- amorphous In-Zn oxide (In:Zn = 5:1), O atom (neighbours In at 2.17 Å (which has 6 O), In at 2.18 Å (4 O), In at 2.21 Å (6 O), In at 2.25 Å (5 O); 2.41 Å from the defect) at an O vacancy (charge 0; the missing O was bonded to 4 In; nearest metals In at 1.9 Å, In at 1.9 Å, In at 2.3 Å, In at 2.4 Å and In at 3.8 Å): HSE06 ΔSCF on r2SCAN geometries (remark: not checked against measurements; a learned potential made the glass; it may ionize in a larger cell) oxygen 1s core-level binding energy minus its mean value in the film without defects 0.37 eV
- tetragonal (P42/nmc) Hf0.5Zr0.5O2 with La on 6.25% of the cation sites, compensating vacancies on 1.56% of the O sites and uncompensated vacancies on 1.56% of the O sites, stress-free, one quasi-random Hf15Zr15La2O62 cell: LDA (remark: not checked against measurements; the tetragonal cell is distorted, and is tetragonal only on average) pseudocubic lattice parameter, shortest axis 5.056 Å
- Mg-substituted InAlP2 (P-4m2, 6.25% of In atoms replaced, dopant density 6.8×10²⁰ cm⁻³), atomically ordered alloy, neutral dopants on a regular lattice, r2SCAN cell of the dopant-free crystal, SOC off: HSE06 on r2SCAN geometries (remark: this method missed its lab check) c-axis optical mass m*_opt (undoped host, rigid bands, same hole concentration) 0.710 m_0, rigid-band in-plane (⊥ c) optical effective mass of the undoped host at the same hole density 0.606 m_0
- reaction Ru(Me-amd)2(CO)2* → Ru(Me-amd)(CO)2* + Me-amd* on Ru(10-15) precovered with 5.9 CO per nm², 1.69 nm² cell, Me-amd: N,N'-dimethylacetamidinate: harmonic transition-state theory on RPBE//rev-vdW-DF2 (remark: may be too fast, as any rise to the separated fragments isn't counted; the reactant is unbound in this method, so this means little) 200 °C forward rate constant, log10(k/s⁻¹) 12.4, 300 °C forward rate constant, log10(k/s⁻¹) 12.6, 400 °C forward rate constant, log10(k/s⁻¹) 12.7